Formula; Space group; System; Method; Remark; Surface formation energy [J/m^2]
ZnBi2O6; P42/mnm; (001) surface, 5.0 Å film; WC; doubtful: it includes the strain energy of another functional's geometry; 1.85
IrRuSi₄; R3̄m; (112̄0) slab, 5.7 Å thin film; LDA; doubtful: it includes the strain energy of another functional's geometry; 1.77
ordered Hf₀.₅Zr₀.₅O₂; P2₁/c; (001) slab, 10.7 Å thin film; CHGNet 0.3.0 (machine-learned potential); -; 1.00
Cd₃In; Immm; (010) slab, 5.5 Å thin film; PBEsol; -; 0.40
orthorhombic PtSi; Pnma; (001) surface, 12.0 Å film; optB88-vdW; doubtful: it includes the strain energy of another functional's geometry; 1.56
Ge₃Mg₂O₈; C2/m; (100) slab, 9.7 Å thin film; r2SCAN; -; 0.95
AsIn₃NP; P3m1; (112̄0) slab, 6.0 Å thin film; PET-OMat-S (machine-learned potential); -; 0.46
C₂SiTi; P3m1; (112̄0) slab, 8.0 Å thin film; PBE; -; 1.93